- K₂SeBr₂F₄ [I4/mmm]: DFT-r2SCAN mean atomic volume 21.7 A^3/atom
- CsBaCrF₆ [Imma]: r2SCAN+U conduction-band effective mass 2.00 m₀
- LiPbVO₅ [C2/c]: DFT-r2SCAN shortest V–O bond length 1.70 Å, shortest Li–O bond length 1.88 Å, shortest Pb–O bond length 2.06 Å
- Ca₅MgCu [P4/mmm]: DFT-r2SCAN electric field gradient Vzz at Mg -1.16 ×10²¹ V/m², EFG asymmetry parameter η at the Mg site 0.00, Mg quadrupolar coupling magnitude 5.60 MHz, highest NQR transition frequency for Mg 1.68 MHz, electric field gradient Vzz at Cu -2.80 ×10²¹ V/m², EFG asymmetry parameter η at the Cu site 0.00